Calculated properties

crystal & space group & system & method & remark & result \\
\hline
amorphous InGaZnO4 cooled from the melt at 3 K/ps & - & O atom (neighbours Ga at 1.83 Å (which has 5 O), In at 2.11 Å (5 O), In at 2.20 Å (6 O)), defect-free, quenched sample 1 & r2SCAN ΔSCF & not checked against measurements; a learned potential made the glass & O 1s core-level binding energy shift relative to the O average in the defect-free film -0.83 eV \\
am-SiO2 with a surface F concentration of 4.1 at./nm² & - & O atom (in C3H6O; bonded to C, and to Si of the surface) of reacted acetone (inserted into a surface Si-O bond), coverage 0.69 per nm² & r2SCAN ΔSCF on r2SCAN+rVV10 geometries & not checked against measurements; one small patch, and a learned potential made the glass; the surface is metastable, as it has a lower form; other products may be lower & core-level O 1s binding-energy shift (relative to O bonded to C in gaseous acetone) 0.47 eV; initial-state part of the O 1s shift (relative to O bonded to C in gaseous acetone) 1.55 eV; final-state (screening) part of the O 1s shift (relative to O bonded to C in gaseous acetone) -1.08 eV \\
SiO2 on the polar faces of 4H-SiC & - & O atom (bonded to 1 H at 0.98 Å and 2 Si at 1.76 Å; 4.2 Å from the defect's centre; 4.3 Å into the amorphous SiO2 from the interface at the Si face (0001) of 4H-SiC) at an O vacancy (charge +2; 3.8 Å into the amorphous SiO2 from the interface at the C face (000-1) of 4H-SiC) in a stack & PBEsol ΔSCF on HSE06 geometries & atoms' shifts narrowly missed their lab check; one small model of the interface; atoms move off their sites; not converged with the cell's size & XPS binding-energy shift of O 1s from the same atom's defect-free value 4.17 eV; O 1s core-level shift in the initial-state approximation, with respect to the same atom in the absence of the defect 4.27 eV \\
(-111)-oriented monoclinic HfO2 after surface hydroxylation (2.3 × 10¹⁴ terminal and 2.3 × 10¹⁴ bridging OH groups/cm²) & - & O atom (in C4H10O3P; bonded to P, and to Hf of the surface; one of 2 alike) of reacted BuPO3H2 (split into C4H10O3P (on Hf) and H (on O)), coverage 0.76 per nm² & HSE06 ΔSCF on r2SCAN+rVV10 geometries & not checked against measurements; other products may be lower & core-level O 1s binding-energy shift (relative to O bonded to P in gaseous BuPO3H2) -0.39 eV \\
Ga2O3 with an amorphous structure & - & O atom (neighbours Ga at 1.83 Å (which has 4 O), Ga at 1.91 Å (5 O), Ga at 1.93 Å (6 O)), defect-free, quenched sample 2 & LAK ΔSCF on r2SCAN geometries & not checked against measurements; a learned potential made the glass & O 1s core-level binding energy shift relative to the O average in the defect-free film 0.06 eV \\
orthorhombic Hf0.5Zr0.5O2(100) on amorphous SiO2 & - & O atom (bonded to 2 Hf at 2.11 to 2.23 Å and 2 Zr at 2.13 to 2.22 Å; 2.4 Å from the defect's centre; 5.0 Å into the orthorhombic Hf0.5Zr0.5O2 from the interface) at an O vacancy (charge -2; 5.7 Å into the orthorhombic Hf0.5Zr0.5O2 from the interface) in a stack & PBEsol ΔSCF on HSE06 geometries & atoms' shifts narrowly missed their lab check; one small model of the interface; the alloy is an ordered stand-in & core-level O 1s binding-energy shift (relative to the mean line inside the orthorhombic Hf0.5Zr0.5O2 without the defect) -0.09 eV; initial-state part of the O 1s shift (relative to the mean line inside the orthorhombic Hf0.5Zr0.5O2 without the defect) -0.05 eV; final-state (screening) component of the O 1s binding-energy shift with respect to the mean peak position inside the orthorhombic Hf0.5Zr0.5O2 without the defect -0.04 eV \\
amorphous In-Ga oxide (In:Ga = 2:1) & - & O atom (neighbours In at 2.13 Å (which has 6 O), In at 2.16 Å (6 O), In at 2.17 Å (6 O), In at 2.35 Å (6 O); 2.87 Å from the defect) at interstitial H (charge -1; as H on metal; nearest metals In at 1.8 Å, In at 2.2 Å, In at 2.5 Å, In at 3.0 Å and In at 3.2 Å) & HSE06 ΔSCF on r2SCAN geometries & not checked against measurements; a learned potential made the glass; usually not the lowest form at this charge; includes a lasting rearrangement of the glass; without the cell's charged background, about 0.2 eV higher per unit of positive charge & O 1s core-level binding energy shift relative to the O average in the defect-free film -0.03 eV \\
Si(100)-(2×1) with the dangling bond of every dimer atom saturated by one Cl & - & O atom (in O4Ru; bonded to Ru, and to 2 Si of the surface; O-Ru 2.26 Å, O-surface Si 1.65 to 1.72 Å; one of 2 alike) of reacted RuO4 (split into Ru (on Si) and 4 × O (on Si)), coverage 0.85 per nm² & PBEsol ΔSCF on r2SCAN+rVV10 geometries & not checked against measurements; other products may be lower; less sure, as electrons probably drifted into a level that the hole pulls down & O 1s core-electron binding energy shift (ΔCEBE) relative to O bound to Ru in an isolated RuO4 molecule -2.02 eV \\
bare (010) surface of NiSi (space group Pnma, b < a and b < c) & - & O atom (bonded to C, and to Si of the surface; O-C 1.36 Å, O-surface Si 1.71 Å) of intact adsorbed Mo(CO)6, coverage 0.89 per nm² & r2SCAN ΔSCF on r2SCAN+rVV10 geometries & not checked against measurements; the thin slab distorts; the surface is metastable, as it has a lower form; at best metastable, as a reacted form is lower; a bond of the surface opens & shift in oxygen 1s binding energy, referred to the vacuum level by adding the adsorbate-free surface's work function, from that of oxygen bonded to carbon in molybdenum hexacarbonyl vapor -3.66 eV; initial-state part of the O 1s shift (relative to O bonded to C in gaseous hexacarbonylmolybdenum, after adding the adsorbate-free surface's work function) -1.20 eV; final-state (screening) part of the O 1s shift (relative to O bonded to C in gaseous hexacarbonylmolybdenum, after adding the adsorbate-free surface's work function) -2.46 eV \\
GeO2 on Ge(001) & - & O atom (bonded to 2 Ge at 1.73 to 1.74 Å with an angle of 128°; 4.8 Å into the amorphous GeO2 from the interface) in a stack & r2SCAN ΔSCF on HSE06 geometries & atoms' shifts narrowly missed their lab check; one small model of the interface & core-level shift (CLS) of O 1s from its mean binding energy at interior sites of the amorphous GeO2 0.25 eV \\
SiO2-covered Si(001) & - & O atom (bonded to 2 Si at 1.62 to 1.65 Å with an angle of 137°; 2.0 Å from the defect's centre; 1.9 Å into the amorphous SiO2 from the interface) at a Si dangling bond (backed by three O) with added F (charge 0; 2.9 Å into the amorphous SiO2 from the interface) in a stack & r2SCAN ΔSCF on HSE06 geometries & atoms' shifts narrowly missed their lab check; one small model of the interface & XPS binding-energy shift of O 1s from the same atom's defect-free value 0.38 eV \\
TiN(111) covered by 2/3 ML O + 1/3 ML OH, both on the N sites that continue the bulk lattice & - & O atom (bonded to Mo, and to Ti of the surface; accepting an H bond from O) of intact adsorbed MoOCl4, coverage 1.08 per nm² & PBEsol ΔSCF on r2SCAN+rVV10 geometries & not checked against measurements; an idealized termination; a bond of the surface opens & ΔE_B(O 1s) relative to Mo-bonded O in MoOCl4 gas with the surface's pre-adsorption work function added -5.14 eV \\
amorphous HfO2 on amorphous Al2O3 & - & O atom (bonded to 3 Hf at 2.06 to 2.22 Å; 1.7 Å from the defect's centre; 2.6 Å into the amorphous HfO2 from the interface) at an O vacancy (charge +2; 4.1 Å into the amorphous HfO2 from the interface) in a stack & PBEsol ΔSCF on HSE06 geometries & atoms' shifts narrowly missed their lab check; one small model of the interface & XPS binding-energy shift of O 1s from the same atom's defect-free value 0.53 eV; O 1s core-level shift in the initial-state approximation, with respect to the same atom in the absence of the defect 0.52 eV; final-state (screening) contribution to the O 1s binding energy shift relative to the same atom in the defect-free structure 0.01 eV \\
amorphous indium zinc oxide with an atomic In:Zn ratio of 1:1 & - & O atom (of a hydroxyl; neighbours Zn at 2.01 Å (which has 4 O), In at 2.15 Å (5 O), In at 2.23 Å (7 O); H at 0.997 Å; 1.0 Å from the defect) at interstitial H (charge -1; as a hydroxyl; nearest metals Zn at 2.4 Å, Zn at 2.5 Å, In at 2.5 Å, In at 2.6 Å and In at 2.7 Å) & LAK ΔSCF on r2SCAN geometries & a learned potential made the glass; it may ionize in a larger cell; metals trap two of the electrons, and in HSE06 such forms are almost never as stable as charge +1; includes a lasting rearrangement of the glass; without the cell's charged background, about 0.2 eV higher per unit of positive charge & O 1s core-level binding energy shift relative to the O average in the defect-free film 1.34 eV \\
amorphous In-Ga-Zn oxide (In:Ga:Zn = 5:1:6) & - & O atom (neighbours Ga at 1.88 Å (which has 4 O), Zn at 2.02 Å (4 O), In at 2.15 Å (6 O), Zn at 2.19 Å (5 O)), defect-free, quenched sample 2 & LAK ΔSCF on r2SCAN geometries & not checked against measurements; a learned potential made the glass & O 1s core-level binding energy shift relative to the O average in the defect-free film 0.21 eV \\
(010)-oriented monoclinic HfO2 between two (001)-oriented TiN electrodes with O added at an areal density of 7.5 nm⁻² & - & O atom (bonded to 4 Ti at 2.00 to 2.31 Å; 0.3 Å from the defect's centre; 0.3 Å into the electrode from the electrode's outer plane) at an N vacancy (in the electrode's outer plane) in a stack & LAK ΔSCF on r2SCAN geometries & atoms' shifts narrowly missed their lab check; one small model of the interface; includes a wider rearrangement of the stack; atoms move off their sites; the shift's zero is unsure by a few tenths of an eV; includes this model's interface dipole & O 1s binding energy minus its mean over atoms 3 to 5.5 Å from the metal in monoclinic HfO2(010) without the defect -0.41 eV \\
monoclinic HfO2(001) between Ti3AlC(001) electrodes & - & added O atom (bonded to 2 Hf at 2.04 to 2.09 Å and 1 Ti at 2.41 Å; 2.1 Å into the monoclinic HfO2(001) from the electrode's outer plane) at interstitial O (2.1 Å into the monoclinic HfO2(001) from the electrode's outer plane) in a stack & r2SCAN ΔSCF & atoms' shifts narrowly missed their lab check; one small model of the interface; includes a wider rearrangement of the stack; the stack's own moments are left out; the shift's zero is unsure by a few tenths of an eV & O 1s binding energy minus its mean over atoms 3 to 5.5 Å from the metal in monoclinic HfO2(001) without the defect -1.27 eV \\
amorphous Al2O3 on single-layer MoS2 & - & O atom (bonded to 1 H at 0.96 Å and 2 Al at 1.80 to 1.86 Å; 1.7 Å into the amorphous Al2O3 from the interface) in a stack & PBEsol ΔSCF on HSE06+D3(BJ) geometries & atoms' shifts narrowly missed their lab check; one small model of the interface & core-level shift (CLS) of O 1s from its mean binding energy at interior sites of the amorphous Al2O3 1.73 eV; O 1s binding-energy shift in the initial-state approximation, referenced to the mean line inside the amorphous Al2O3 layer 1.25 eV; final-state screening component of the O 1s XPS shift from the mean line in the bulk-like region of the amorphous Al2O3 0.48 eV \\
amorphous indium gallium oxide with an atomic In:Ga ratio of 3:1 & - & O atom (of a hydroxyl; neighbours In at 2.13 Å (which has 6 O), In at 2.27 Å (6 O), In at 2.30 Å (6 O); H at 1.003 Å; 1.0 Å from the defect) at interstitial H (charge +1; as a hydroxyl; nearest metals In at 2.5 Å, In at 2.7 Å, In at 2.7 Å, In at 2.9 Å and In at 3.0 Å) & HSE06 ΔSCF on r2SCAN geometries & a learned potential made the glass; includes a lasting rearrangement of the glass; without the cell's charged background, about 0.2 eV higher per unit of positive charge & O 1s core-level binding energy shift relative to the O average in the defect-free film 1.56 eV \\
m-HfO2(001) on a-SiO2 & - & O atom (bonded to 1 H at 0.96 Å and 3 Hf at 2.18 to 2.28 Å; bonded to the added H; 4.5 Å into the monoclinic HfO2 from the interface) at interstitial H (charge +1; 4.8 Å into the monoclinic HfO2 from the interface) in a stack & r2SCAN ΔSCF on HSE06 geometries & atoms' shifts narrowly missed their lab check; one small model of the interface & O 1s CLS vs. the average BE in the defect-free m-HfO2 interior 2.31 eV \\
alpha-alumina & - & V_O–Ge_Al complex, charge +1, atom: O with 3 Al at 1.87 to 1.98 Å and 1 Ge at 1.91 Å, 1.9 Å from the defect & PBEsol ΔSCF on r2SCAN geometries & such values missed their lab check & ΔE_B(O 1s) relative to the perfect crystal 0.39 eV \\
amorphous In-Ga-Zn oxide (In:Ga:Zn = 2:2:1) & - & O atom (neighbours Zn at 1.93 Å (which has 4 O), Zn at 1.96 Å (4 O), In at 2.05 Å (6 O); 2.9 Å from the defect) at interstitial H (charge -1; as H on metal; nearest metals In at 1.8 Å, Ga at 2.7 Å, In at 2.9 Å, Ga at 3.3 Å and Ga at 3.7 Å) & LAK ΔSCF on r2SCAN geometries & not checked against measurements; a learned potential made the glass; usually not the lowest form at this charge; includes a lasting rearrangement of the glass; without the cell's charged background, about 0.2 eV higher per unit of positive charge & O 1s core-level binding energy shift relative to the O average in the defect-free film -0.74 eV \\
amorphous indium gallium oxide with an atomic In:Ga ratio of 1:1 & - & O atom (neighbours Ga at 1.99 Å (which has 4 O), In at 2.06 Å (5 O), In at 2.18 Å (6 O), In at 2.22 Å (7 O); 2.48 Å from the defect) at interstitial H (charge -1; as H on metal; nearest metals Ga at 1.7 Å, In at 2.0 Å, In at 2.7 Å, Ga at 3.0 Å and In at 3.6 Å) & r2SCAN ΔSCF & not checked against measurements; a learned potential made the glass; usually not the lowest form at this charge; without the cell's charged background, about 0.2 eV higher per unit of positive charge & O 1s core-level binding energy shift relative to the O average in the defect-free film -0.27 eV \\
amorphous In-Ga-Zn-O (In:Ga:Zn = 1:3:6) & - & O atom (of a hydroxyl; neighbours Zn at 1.93 Å (which has 4 O), Zn at 1.98 Å (4 O); H at 0.980 Å; 0.98 Å from the defect) at interstitial H (charge -1; as a hydroxyl; nearest metals Zn at 2.4 Å, Zn at 2.5 Å, Zn at 2.6 Å, Ga at 2.6 Å and Zn at 3.0 Å) & HSE06 ΔSCF on r2SCAN geometries & a learned potential made the glass; metals trap two of the electrons, and in HSE06 such forms are almost never as stable as charge +1; includes a lasting rearrangement of the glass; without the cell's charged background, about 0.2 eV higher per unit of positive charge & O 1s core-level binding energy shift relative to the O average in the defect-free film 0.89 eV \\
wurtzite zinc oxide & P6_3mc, hexagonal & Sn_Zn–Sn_Zn complex, charge +2, atom: O with 1 Sn at 2.02 Å and 3 Zn at 2.06 to 2.07 Å, 2.0 Å from the defect & PBEsol ΔSCF on r2SCAN geometries & such values missed their lab check & ΔE_B(O 1s) relative to the perfect crystal 1.30 eV \\
Mo(110), with half a layer of O in threefold hollows (2×1) & - & O atom (in CH3O; bonded to C, and to 3 Mo of the surface) of the adsorbed product of the step MeOH → OMe* + H* (MeOH dissociates at a bond to H), coverage 0.89 per nm² & PBEsol ΔSCF on r2SCAN+rVV10 geometries & not checked against measurements; the product may have lower forms & core-level O 1s binding-energy shift (relative to O bonded to H and C in gaseous MeOH, after adding the adsorbate-free surface's work function) -1.83 eV \\
a-Al2O3/a-InGaZn4O7 stack & - & O atom (bonded to 1 H at 0.96 Å, 2 Zn at 1.97 to 2.08 Å and 1 In at 2.22 Å; bonded to the added H; 2.9 Å into the amorphous InGaZn4O7 from the interface) at Al on Zn's site with added H (charge +2; 2.2 Å into the amorphous InGaZn4O7 from the interface) in a stack & r2SCAN ΔSCF on HSE06 geometries & atoms' shifts narrowly missed their lab check; one small model of the interface; includes a wider rearrangement of the stack & XPS binding-energy shift of O 1s from the same atom's defect-free value 2.45 eV \\
orthorhombic Hf0.5Zr0.5O2 between W(001) electrodes with 6.0 more O per nm² & - & O atom (bonded to 1 Al at 1.82 Å, 1 W at 2.13 Å and 1 Zr at 2.18 Å; bonded to the added Al; 2.0 Å into the orthorhombic Hf0.5Zr0.5O2 from the electrode's outer plane that the polarization points towards) at Al on Zr's site (3.1 Å into the orthorhombic Hf0.5Zr0.5O2 from the electrode's outer plane that the polarization points towards) in a stack & LAK ΔSCF on r2SCAN geometries & atoms' shifts narrowly missed their lab check; one small model of the interface; the stack has a lower, rebuilt form; the shift's zero is unsure by a few tenths of an eV & core-level O 1s binding-energy shift (relative to the mean line 3 to 5.5 Å from the metal in the orthorhombic Hf0.5Zr0.5O2 without the defect) -0.63 eV \\
Ir(111) with a quarter monolayer of O adsorbed at fcc hollows in a (2×2) pattern & - & O atom (bonded to H and C, and to Ir of the surface) of intact adsorbed CF3COOH, coverage 0.98 per nm² & r2SCAN ΔSCF on r2SCAN+rVV10 geometries & not checked against measurements; at best metastable, as a reacted form is lower; a bond of the surface opens & O 1s BE shift (adsorbate-free surface WF added, ref. O bound to H and C in CF3COOH gas) -4.22 eV; initial-state part of the O 1s shift (relative to O bonded to H and C in gaseous CF3COOH, after adding the adsorbate-free surface's work function) -0.28 eV; final-state (screening) part of the O 1s shift (relative to O bonded to H and C in gaseous CF3COOH, after adding the adsorbate-free surface's work function) -3.94 eV \\
amorphous indium gallium oxide with an atomic In:Ga ratio of 1:2 & - & O atom (neighbours Ga at 1.91 Å (which has 5 O), Ga at 1.93 Å (4 O), In at 2.21 Å (6 O), In at 2.35 Å (5 O); 2.06 Å from the defect) at an O vacancy (charge +2; the missing O was bonded to 1 In and 2 Ga; nearest metals In at 1.9 Å, Ga at 2.0 Å, Ga at 2.1 Å, In at 3.3 Å and In at 3.4 Å) & HSE06 ΔSCF on r2SCAN geometries & not checked against measurements; a learned potential made the glass; includes a lasting rearrangement of the glass; without the cell's charged background, about 0.2 eV higher per unit of positive charge & O 1s core-level binding energy shift relative to the O average in the defect-free film 0.87 eV \\
hydroxylated monoclinic ZrO2(-111) surface (4.5 bridging OH/nm²) & - & O atom (in C2F3O2; bonded to C, and to Zr of the surface; one of 2 alike) of the adsorbed product of the step OH* + CF3COOH → O2CCF3* + H2O, coverage 0.75 per nm² & r2SCAN ΔSCF on r2SCAN+rVV10 geometries & not checked against measurements; the product may have lower forms & O 1s core-electron binding energy shift (ΔCEBE) relative to O bound to C in an isolated CF3COOH molecule -2.33 eV; O 1s CLS in the initial-state approximation, relative to O bonded to C in isolated CF3COOH molecules -0.39 eV; final-state component ΔE_final of the O 1s shift from O bonded to C in CF3COOH gas -1.94 eV \\
HfO2/Ga-terminated GaAs(001) & - & O atom (bonded to 4 Hf at 2.08 to 2.31 Å; 2.8 Å into the amorphous HfO2 from the interface) in a stack & HSE06 ΔSCF & atoms' shifts narrowly missed their lab check; one small model of the interface & core-level shift (CLS) of O 1s from its mean binding energy at interior sites of the amorphous HfO2 0.20 eV \\